Simulation summary

Crystal, System, Functional, Remark, Ground-state IAO charge of Si [e]
SiO₂ on (001) silicon (model 2), "Si atom (bonded to 3 Si at 2.30 to 2.44 Å; 0.0 Å from the defect's centre; 1.4 Å into the Si from the interface) at a Si dangling bond (backed by three Si, a model of the Pb1 centre) (charge +1; 1.4 Å into the Si from the interface) in a stack", HSE, one small model of the interface, 0.15